Simulation summary

rev-vdW-DF2 predicts that SnSSe (Se-Sn-S from the top) on HfSe2 in the AbC BcA stacking (stacking notation starts at the bottom, capitals mark anions, common in-plane lattice imposed on the layers) (remark: not checked against measurements; sensitive to the choice of valence shells) has an energy relative to AbC AbC stacking of 24.30 meV per unit cell and an interlayer spacing between the facing atomic planes of 3.064 Å.